formula; space group; system; measured; theory; remark; result
α-Ga2O3; R-3c; (0001) surface, 9.0 Å film; -; SevenNet-0 (machine-learned potential); -; surface energy per unit area 0.82 J/m2
orthorhombic Hg2 K1; Imma, no. 74; Hg_{i} (q = 0) center, 24-atom supercell, K-rich conditions; -; DFT-LDA; doubtful: it includes the strain energy of another functional's geometry; formation enthalpy 0.52 eV
Na2Ti2Sb2O; I4/mmm; Mg substituting for Na, 10% Mg; -; DFT (PBEsol); -; density of states N(E) averaged over approximately E_F ± 0.4 eV 0.497 states/eV per atom
orthorhombic Ga1 In2 Te3; Immm, no. 71; Te_{In} (q = 0) center, vs. pure elements, 30 atoms/cell; -; DFT-LDA; doubtful: it includes the strain energy of another functional's geometry; formation enthalpy 0.85 eV
hexagonal Cd1 Se3 Zn2(10-10); P6_3mc, no. 186; film thickness 10.6 Å; -; DFT (PBEsol); -; electron affinity 4.24 eV
SnGe; P63mc; -; -; HSE06 hybrid DFT; doubtful: the step to a band edge, which was taken from another method's bands, may not hold here; computed ε(lowest unoccupied) − ε(highest occupied) 0.000 eV
ScNbS4; P2/m; sheet, 1 layer; -; PBE+D3(BJ); -; cleaving energy 0.48 J/m2
orthorhombic O4 Ta1 V1(100); Cmmm, no. 65; film thickness 6.6 Å; -; DFT (PBEsol); -; total magnetic moment per atom 0.28 Bohr magnetons per atom
orthorhombic ordered Ga0.2Al0.8Sb; Imm2, no. 44; -; -; r2SCAN meta-GGA; -; volume per atom 29.4 Å3/atom
Co1 Pt1; -; (001)-oriented film, around 9 Å thick, {311} surface in the parent cubic setting; -; DFT-LDA; -; E_vac − E_F 5.38 eV
monoclinic Cr1 Li2 O3(001); C2/c, no. 15; film thickness 7.0 Å; -; DFT (PBE); -; largest local magnetic moment (spin contribution) 2.001 Bohr magnetons
orthorhombic Ni1 Pt1 Si2(100); Pmn2_1, no. 31; film thickness 3.5 Å; -; DFT (PBE); -; surface energy per unit area 1.54 J/m2
cubic ordered InAs0.75P0.25; P-43m, no. 215; v_{P} (q = 0) center, vs. pure elements, 32 atoms/cell; -; DFT (PBE); -; formation enthalpy 2.51 eV
rhombohedral CoTiO3 (cobalt titanate); R-3, no. 148; -; band gap 2.28 eV; HSE06 hybrid DFT; doubtful; computed max. energy gap near E_F 3.286 eV
C15 ZrCo2; Fd-3m, no. 227; -; -; r2SCAN meta-GGA; -; density of states N(E) averaged over approximately E_F ± 0.4 eV 1.199 states/eV per atom
1T-vanadium ditelluride; -; -; -; DFT (PBE); -; total magnetic moment per atom 0.25 Bohr magnetons per atom
cubic ordered Mg0.25Zn0.75S; P-43m, no. 215; -; -; DFT (PBE); -; "largest normal-mode wavenumber at the simulation cell's Brillouin-zone center 349.2 1/cm; formation energy referenced to the F-43m phases of ZnS and MgS 8.346 meV/atom"
GeSiO4; C2221; Bi substituting for Ge, 1 in 4; -; WC; -; "total spin magnetic moment of the cell 1 Bohr magnetons; largest local magnetic moment (spin contribution) 0.173 Bohr magnetons"
SnGeSe4; P-3m1; Bi substituting for Sn, 1 in 4; -; PBE+rVV10L; -; density of states N(E) averaged over approximately E_F ± 0.4 eV 0.361 states/eV per atom
3R-MoS2; R3m; sheet, 3 layers; -; DFT-LDA; -; directional harmonic mean hole mass ⟨1/m_h*⟩⁻¹ 0.704 m_0
orthorhombic In1 Ni2 Sb1(100); Pmn2_1, no. 31; film thickness 5.8 Å; -; DFT-LDA; -; density of states N(E) averaged over approximately E_F ± 0.2 eV 0.657 states/eV per atom
rhombohedral Ga2 In1 O6 Sc1; R3, no. 146; -; -; DFT (PBE); -; "mass per unit volume 5.820 g/cm3; mean nearest-neighbour distance 1.990 Å; unit cell dimension a 5.280 Å; unit-cell edge length c 14.01 Å; In–neighbour distance averaged over the 6 closest atoms 2.203 Å; Ga–neighbour distance averaged over the 6 closest atoms 2.056 Å"
trigonal S2 Se1 Zn3; P3m1, no. 156; In_{Zn} center (site 6 of 6), 1 of 18 replaced; -; rSCAN; doubtful: the moment doesn't fit the electron count, so bands are partly filled on this k-mesh; "total spin magnetic moment of the cell 0.875 Bohr magnetons; largest local magnetic moment (spin contribution) 0.215 Bohr magnetons"
cubic Ba1 O6 Sr1 Ti1 Zr1; F-43m, no. 216; -; -; DFT (PBE); doubtful: it includes the strain energy of another functional's geometry; formation energy per atom -3.32 eV per atom